Calculated properties

[r2SCAN+rVV10] clean Ge(001)-(2×1) surface, gain peak (mostly the Ge-H stretch of GeH bonded to three Ge) in the infrared difference spectrum (after less before, reacting groups only, field normal to the surface, 20 cm-1 line width) of the step AsH3(g) → AsH2* + H* (at the two atoms of one dimer (bare Ge and bare Ge)), cell area 2.6 nm² (remark: not checked against measurements; the product may have lower forms): infrared intensity per cell of a single line as high as the gain peak = 20 km/mol
[ωB97X-D3(BJ)] transition state for gas-phase oxidative addition of CH4 to Ru(CH2CHCHCH2)(CO)2 to give RuH(CH2CHCHCH2)(CH3)(CO)2, step 2 of the 2-step path with 2S+1 = 1: scissile C–H bond distance = 1.65 angstrom, C–H Mayer BO (bond cleaved in the reaction) = 0.26, Ru–C separation for the bond created by the reaction = 2.23 angstrom, bond order (Mayer) of the Ru–C bond formed on going from reactants to products = 0.71, Ru–H separation for the bond created by the reaction = 1.59 angstrom, bond order (Mayer) of the Ru–H bond formed on going from reactants to products = 0.63